Formula, Symmetry, System, Theory, Remark, Result
Ru, P63/mmc, "Y migration by the vacancy mechanism, on Ru's site, paired with a vacancy of Ru", r²SCAN, -, QTAIM (Bader) net atomic charge of Y at the saddle point 1.50 e; magnetic moment of Y at the transition state 0 Bohr magnetons; relaxation volume at the saddle point 7.9 Å³; minimum Y-Ru distance at the transition state 2.65 Å
MoSi2, I4/mmm, "Y migration by the vacancy mechanism, on Mo's site, paired with a vacancy of Mo", r²SCAN, -, QTAIM (Bader) net atomic charge of Y at the saddle point 1.30 e; magnetic moment of Y at the transition state 0 Bohr magnetons; relaxation volume at the saddle point 21.7 Å³; minimum Y-Si distance at the transition state 2.62 Å; minimum Y-Mo distance at the transition state 3.18 Å
an extra Y atom in amorphous Ru80P20, -, "relaxed from the largest voids, mean over sites", r²SCAN, a learned potential made the glass, "net atomic charge of Y from Bader analysis, saddle point of the easiest hop 1.62 e; volume of the Bader basin of Y at the easiest hop's saddle 13.1 Å³; Y magmom at the transition state of the easiest hop 0 Bohr magnetons; nearest-neighbor distance of Y at the saddle point of the lowest-barrier hop 2.66 Å"